DFT results

## C3CsN3NiS3 [P21/c, monoclinic]
r2SCAN results
hole eff. mass (a direction): 2.3 m_e
hole effective mass mh* normal to the (001) plane: 4.4 m_e

## I6InTl2U [R3, rhombohedral]
r²SCAN+U results
effective mass of holes in the a–b plane: 4.1 m_e
hole mass parallel to the c-axis: 7.0 m_e

## MoO6Sr2Ta [P21/c, monoclinic]
r²SCAN+U results
mh* along b: 1.6 m_e
hole eff. mass (a direction): 1.6 m_e

## AsH3La2 [C2/m, monoclinic]
r2SCAN results
effective mass of holes at an angle of 4° to [10−1]: 0.44 m_e
hole effective mass mh* at 23° from the (001) normal: 1.2 m_e
mh* along b: 1.5 m_e

## Mg3GeTe4 [I-42m]
r²SCAN+rVV10 results
effective mass of holes in the a–b plane: 0.61 m_e
hole mass parallel to the c-axis: 3.5 m_e

## Ca5Co2N6 [C2/c, monoclinic]
r2SCAN results
m* of holes at 4° from the a-axis: 1.6 m_e
hole effective mass mh* at 4° from the (001) normal: 3.8 m_e
mh* along b: 7.8 m_e

## AlBa2PSi [P21/m, monoclinic]
r²SCAN+rVV10 results
mh* along b: 0.13 m_e
effective hole mass along a direction tilted 5° from the c axis: 0.77 m_e
hole effective mass at 5° from the normal to the bc plane: 7.9 m_e

## GaMnO3 [Cmcm, orthorhombic]
r²SCAN+U results
mh* along b: 2.9 m_e
hole eff. mass (a direction): 2.9 m_e
hole mass parallel to the c-axis: 26 m_e